First-principles data

Within hybrid DFT (HSE06), Li₂₄TaNb₇O₃₂ (R3m) is found to have a calculated SOC-corrected band gap of 5.66 eV, a mass per unit volume of 4.24 g cm⁻³ and an E_hull (compound itself excluded from the hull) of 0 meV/atom. Within r2SCANh, LaGa28Al3O48 (P1) is found to have a calculated SOC-corrected band gap of 4.05 eV, a mass per unit volume of 5.80 g cm⁻³ and an E_hull (compound itself excluded from the hull) of 37 meV/atom. Within HSEsol, Cd₂₃Be₆GeSe₃₀ (P1) is found to have a calculated SOC-corrected band gap of 1.20 eV, a mass per unit volume of 5.58 g cm⁻³ and an E_hull (compound itself excluded from the hull) of 35 meV/atom. Sr₃Ga₈Sn(SeO₃)₁₆ (P1) was studied in hybrid DFT (HSE06), where its calculated SOC-corrected band gap equals 5.04 eV, its mass per unit volume equals 4.64 g cm⁻³ and its E_hull (compound itself excluded from the hull) equals 21 meV/atom. Within r2SCANh, Ba₁₆MoTe₇O₄₀ (P-1) is found to have a calculated SOC-corrected band gap of 3.76 eV, a mass per unit volume of 6.31 g cm⁻³ and an E_hull (compound itself excluded from the hull) of 60 meV/atom. Within HSEsol, Ag₁₆In₈Al₈OSe₃₁ (P1) is found to have a calculated SOC-corrected band gap of 1.41 eV, a mass per unit volume of 5.48 g cm⁻³ and an E_hull (compound itself excluded from the hull) of 39 meV/atom. CaCd₂₃Be₆Se₃₀ (P1) was studied in HSEsol, where its calculated SOC-corrected band gap equals 1.83 eV, its mass per unit volume equals 5.52 g cm⁻³ and its E_hull (compound itself excluded from the hull) equals 33 meV/atom. Within hybrid DFT (HSE06), Zr₈Mo₁₅O₆₀(SO₄) (Cm) is found to have a calculated SOC-corrected band gap of 4.41 eV. Within hybrid DFT (HSE06), Ba₁₅PbZr₄Ti₁₂O₄₈ (R3m) is found to have a calculated SOC-corrected band gap of 4.27 eV, a mass per unit volume of 6.17 g cm⁻³ and an E_hull (compound itself excluded from the hull) of 4 meV/atom. Within hybrid DFT (HSE06), Ag₃AuIr₄(SO₄)₈ (C2/m) is found to have a calculated SOC-corrected band gap of 3.31 eV, a mass per unit volume of 5.20 g cm⁻³ and an E_hull (compound itself excluded from the hull) of 17 meV/atom. Sr₁₅CdSn₁₆O₄₈ (I-42m) was studied in hybrid DFT (HSE06), where its calculated SOC-corrected band gap equals 3.48 eV, its mass per unit volume equals 6.47 g cm⁻³ and its E_hull (compound itself excluded from the hull) equals 9 meV/atom. Ag3CuTa8F48 (P-1) was studied in hybrid DFT (HSE06), where its calculated SOC-corrected band gap equals 3.13 eV. Ag₁₆BiGa₇B₈S₃₂ (I-4) was studied in hybrid DFT (HSE06), where its calculated SOC-corrected band gap equals 1.80 eV, its mass per unit volume equals 4.76 g cm⁻³ and its E_hull (compound itself excluded from the hull) equals 47 meV/atom. Within r2SCANh, Pb₁₅Tm₈SnSb₈O₄₈ (P1) (remark: 4f levels left out) is found to have a calculated SOC-corrected band gap of 3.33 eV. Within r2SCANh, Cd₈Ga₈AsP₇S₈ (P1) is found to have a calculated SOC-corrected band gap of 2.11 eV, a mass per unit volume of 4.61 g cm⁻³ and an E_hull (compound itself excluded from the hull) of 38 meV/atom. Within hybrid DFT (HSE06), ordered Cd₀.₁₂₅Zn₀.₈₇₅O (Cm) is found to have a calculated SOC-corrected band gap of 2.22 eV, a mass per unit volume of 5.83 g cm⁻³ and an E_hull (compound itself excluded from the hull) of 20 meV/atom. Ba₇MgGa₃₂O₅₆ (C2) was studied in hybrid DFT (HSE06), where its calculated SOC-corrected band gap equals 4.05 eV. PbBe15Te8S8 (C2) was studied in r2SCANh, where its calculated SOC-corrected band gap equals 1.87 eV, its mass per unit volume equals 4.41 g cm⁻³ and its E_hull (compound itself excluded from the hull) equals 154 meV/atom. Zn32Ta15SbO72 (P3) was studied in hybrid DFT (HSE06), where its calculated SOC-corrected band gap equals 4.74 eV. Within r2SCANh, Ca₁₆Ge₁₅SiO₄₈ (P-1) is found to have a calculated SOC-corrected band gap of 3.87 eV, a mass per unit volume of 5.15 g cm⁻³ and an E_hull (compound itself excluded from the hull) of 75 meV/atom. Within HSEsol, Ag16Be8Si8Te31S (P1) is found to have a calculated SOC-corrected band gap of 1.53 eV, a mass per unit volume of 5.82 g cm⁻³ and an E_hull (compound itself excluded from the hull) of 12 meV/atom. Sr₁₆Zn₇PbP₁₆ (P1) was studied in HSEsol, where its calculated SOC-corrected band gap equals 0.94 eV and its mass per unit volume equals 4.17 g cm⁻³. Sr₁₆Y₈Ta₇VO₄₈ (I4/m) was studied in hybrid DFT (HSE06), where its calculated SOC-corrected band gap equals 3.59 eV. Zn₈TiSn₁₅O₄₀ (Cm) was studied in HSEsol, where its calculated SOC-corrected band gap equals 3.08 eV, its mass per unit volume equals 6.14 g cm⁻³ and its E_hull (compound itself excluded from the hull) equals 82 meV/atom. Tl24PbHg7Br40 (I-4m2) was studied in HSEsol, where its calculated SOC-corrected band gap equals 2.46 eV, its mass per unit volume equals 7.02 g cm⁻³ and its E_hull (compound itself excluded from the hull) equals 28 meV/atom. Cu₁₆CdZn₇Si₈S₃₂ (Cm) was studied in r2SCANh, where its calculated SOC-corrected band gap equals 2.49 eV, its mass per unit volume equals 4.06 g cm⁻³ and its E_hull (compound itself excluded from the hull) equals 4 meV/atom. Hg8Zn7BeS16 (P1) was studied in r2SCANh, where its calculated SOC-corrected band gap equals 1.44 eV, its mass per unit volume equals 6.06 g cm⁻³ and its E_hull (compound itself excluded from the hull) equals 63 meV/atom. Gd₁₅Bi₁₆ScO₄₈ (R3) was studied in hybrid DFT (HSE06), where its calculated SOC-corrected band gap equals 3.64 eV. Cu₂₄P₈OSe₁₆S₁₅ (P1) was studied in r2SCANh, where its calculated SOC-corrected band gap equals 1.61 eV, its mass per unit volume equals 4.90 g cm⁻³ and its E_hull (compound itself excluded from the hull) equals 34 meV/atom. Within hybrid DFT (HSE06), ordered GaAs₀.₈₇₅P₀.₁₂₅ (F-43m) is found to have a calculated SOC-corrected band gap of 1.32 eV, a mass per unit volume of 5.11 g cm⁻³ and an E_hull (compound itself excluded from the hull) of 4 meV/atom. Within r2SCANh, PbBe₁₅Se₈S₈ (Fmm2) is found to have a calculated SOC-corrected band gap of 1.88 eV, a mass per unit volume of 3.82 g cm⁻³ and an E_hull (compound itself excluded from the hull) of 112 meV/atom. Within r2SCANh, ZrTi₇Nb₈Sb₈O₄₈ (P1) is found to have a calculated SOC-corrected band gap of 3.32 eV, a mass per unit volume of 5.44 g cm⁻³ and an E_hull (compound itself excluded from the hull) of 12 meV/atom.